compound & space group & case & functional & Voronoi atomic spin population ρ [electrons] \\
\hline
α-quartz SiO2 & P3221 & B on Si's site next to Hf on Si's site, charge 0, spin 1/2, about C1 symmetry, nucleus: Si with 4 O at 1.60 to 1.61 Å, 4.26 Å from the atom with the most spin & r2SCAN on HSE06 geometries & 0.001 \\